DFT results

Formula & Space group & System & Method & Remark & Formation enthalpy [eV] \\
\hline
Pt2Pd5 & C2/m & neutral Pt vacancy, 28-atom cell, Pd-rich & DFT-HSE06 & doubtful: it includes the strain energy of another functional's geometry & 1.22 \\
orthorhombic HfZr$_5$N$_3$ & Cmmm, no. 65 & neutral hafnium vacancy defect, pure-element reservoirs, 36-atom supercell & DFT-r2SCAN & - & 4.13 \\
tetragonal HfTa$_5$C$_6$ & P4/mmm, no. 123 & neutral carbon vacancy defect (site 2 of 4), pure-element reservoirs, 48-atom supercell & DFT-r2SCAN & - & 1.05 \\
monoclinic Sc$_3$Ni$_8$Sn & Cm, no. 8 & neutral nickel vacancy defect (site 1 of 4), pure-element reservoirs, 36-atom supercell & DFT-HSE06 & doubtful: it includes the strain energy of another functional's geometry & 1.21 \\